DFT results

reaction Mo((CH3)3CN)* → Mo* + (CH3)3CN* on Mo(110) precovered with 10.7 O per nm², in-plane cell area 1.12 nm²
functional: r²SCAN+rVV10//rev-vdW-DF2
remark: the same calculation in rev-vdW-DF2 missed its lab check on clean surfaces' barriers; the layer rearranges into a higher form than its reference, and a lower one may exist; the layer has a lower arrangement that the search missed; no saddle, and the path may rise further
forward barrier on the proposed reaction coordinate, measured from the adsorbed reactant: 0.28 eV

N–O bond cleavage in adsorbed NO on Ir(211), leaving N* and O*
functional: r²SCAN+rVV10//rev-vdW-DF2
remark: the same calculation in rev-vdW-DF2 missed its lab check; a much lower path may exist; no saddle was found on the path
forward barrier on the proposed reaction coordinate, measured from the adsorbed reactant: 1.02 eV